{"compound": "AgSn2", "space_group": "Fm-3m", "method": "DFT (PBEsol)", "lattice constant a [Å]": 6.677, "density [g/cm³]": 7.704, "mean distance to the nearest neighbour [Å]": 2.891}
{"compound": "NaBiRu2O6", "space_group": "R3", "method": "RPBE", "density of states within about 0.2 eV of the Fermi level [states/eV per atom]": 0.427, "spin polarisation near the Fermi level [%]": -51.77, "largest spin moment on one atom [μB]": 1.079}
{"compound": "InCu7O4", "space_group": "C2/m", "method": "DFT (PBE)", "formation energy [eV/atom]": -0.41}
{"compound": "ordered Sn0.5Ge0.5O", "space_group": "Pnma", "method": "DFT (LDA)", "volume [Å³/atom]": 15.3}
{"compound": "ordered Hf0.5Zr0.5S2", "space_group": "P-3m1", "system": "uniaxial ε_[1-100] = -2.4%, ε⊥ = 0", "method": "LDA (VWN)", "hole mass (harmonic mean over directions) [m_e]": 0.549}
{"compound": "CdMnSeTe", "space_group": "P3m1", "system": "same cell size and shape as CdZnSeTe", "method": "DFT (PBEsol)", "computed band gap [eV]": 0.00}
{"compound": "AgAl", "space_group": "P63/mmc", "method": "DFT (PBEsol)", "density [g/cm³]": 6.891, "mean distance to the nearest neighbour [Å]": 2.770, "lattice constant a [Å]": 2.923, "lattice constant c [Å]": 8.786, "mean distance from the Ag site to its 12 nearest neighbours [Å]": 2.846}
{"compound": "hcp elemental iron", "method": "DFT (r2SCAN)", "remark": "doubtful", "density of states within about 0.2 eV of the Fermi level [states/eV per atom]": 1.200, "mean Fermi velocity [10⁵ m/s]": 3.720}
{"compound": "HfVTiN3", "space_group": "P3m1", "method": "DFT (PBEsol)", "density [g/cm³]": 9.083, "mean distance to the nearest neighbour [Å]": 2.116, "lattice constant a [Å]": 3.039, "lattice constant c [Å]": 7.301, "mean distance from the V site to its 6 nearest neighbours [Å]": 2.094}
{"compound": "Na2PtO2", "space_group": "Immm", "method": "hybrid DFT (HSE06)", "remark": "doubtful: the k-points may have missed a band edge, or a crossing of bands", "computed band gap [eV]": 3.12}
{"compound": "D022 TaNi3", "space_group": "I4/mmm", "method": "TPSS", "density of states within about 0.2 eV of the Fermi level [states/eV per atom]": 0.375, "mean Fermi velocity [10⁵ m/s]": 4.395}
{"compound": "alpha-quartz SiO2", "space_group": "P3221", "method": "BKS (force field)", "energy relative to the P6422 structure [meV/atom]": -11.43}